DFT results

crystal & space group & case & functional & remark & result \\
\hline
m-hafnium dioxide & - & lutetium on the hafnium site, charge 0, spin 1/2, about C1 symmetry & PBEsol on HSE06 geometries & a lower, rearranged state exists & net spin on all the Hf atoms -0.04 electrons; net spin on all the Lu atoms 0.01 electrons; net spin on all the O atoms 1.03 electrons \\
ordered Hf0.5Zr0.5O2 & Pc & complex of tantalum on the hafnium site and silicon on the hafnium site, polar orthorhombic phase, Hf and Zr in alternate (001) planes, charge 0, spin 1/2, about C1 symmetry & PBEsol on HSE06 geometries & this charge is never the stable one & net spin on all the Hf atoms 0.03 electrons; net spin on all the O atoms 0.25 electrons; net spin on all the Si atoms 0.00 electrons; net spin on all the Ta atoms 0.51 electrons; net spin on all the Zr atoms 0.20 electrons \\
zircon-type hafnium orthosilicate & - & antimony on the hafnium site, charge 0, spin 1/2, about D2d symmetry & HSE06 hybrid DFT & this charge is never the stable one & net spin on all the Hf atoms 0.00 electrons; net spin on all the O atoms 0.61 electrons; net spin on all the Sb atoms 0.36 electrons; net spin on all the Si atoms 0.03 electrons \\